monoclinic Pd₆AuIn [C2/m]
functional: r2SCAN
remark: metallic, and in good metals electrons carry most of the heat
K/G: 3.52
longitudinal speed of sound: 4.31 km s⁻¹
speed of sound (transverse waves): 1.96 km s⁻¹
average sound velocity: 2.21 km s⁻¹
Debye temperature θD: 262 K
minimum lattice contribution to the thermal conductivity: 0.73 W/(m·K)

hexagonal PbNbS₂ [P6₃/mmc]
functional: r2SCAN
number of 6s electrons per lead atom in filled states: 1.8
Pb 6s-band center vs. EF (occupied states): -8.19 eV
number of 6p electrons per lead atom in filled states: 2.0
number of 4d electrons per niobium atom in filled states: 4.1
number of 3p electrons per sulfur atom in filled states: 4.5
S 3p-band center vs. EF (occupied states): -3.69 eV

tetragonal TaRhPdPt [I4̄m2]
functional: r2SCAN
principal EFG component Vzz at the Ta site: -11.4 ×10²¹ V/m²
EFG asymmetry parameter η at the Ta site: 0.00
Ta NQCC (absolute value): 871 MHz
highest-frequency Ta NQR line: 187 MHz
principal EFG component Vzz at the Rh site: 2.47 ×10²¹ V/m²
EFG asymmetry parameter η at the Rh site: 0.00

AgBiZnO4 [Imma]
functional: r2SCAN
reflectivity at 450 nm: 11 %
reflectivity at 550 nm: 19 %
reflectivity at 633 nm: 18 %
reflectivity at 650 nm: 19 %

La5ScIn6 [Immm]
functional: r2SCAN
shear modulus G: 20.3 GPa
Young's modulus (Y): 53.9 GPa
negative ratio of transverse to axial strain: 0.33
density: 6.73 g cm⁻³
bulk modulus: 52.9 GPa
universal elastic anisotropy (AU): 5.5

rhombohedral Sm₂H₄S [R3̄m]
functional: r2SCAN shifted to the HSE06 gap
refractive index n (λ → ∞): 2.59
high-frequency dielectric constant ε∞: 6.71
index of refraction at 589 nm: 3.02
birefringence in the long-wavelength limit: 0.203
birefringence value (Δn) at λ = 589 nm: 0.579
optical absorption edge at 1 μm⁻¹ (direct transitions only): 2.09 eV

rhombohedral CsBe₂UF₈ [R32]
functional: r2SCAN+U
distance to the convex hull: 73 meV per atom
density: 4.47 g cm⁻³

rhombohedral Ag₃TeSe₃Br [R3m]
functional: HSE06
computed Eg: 1.66 eV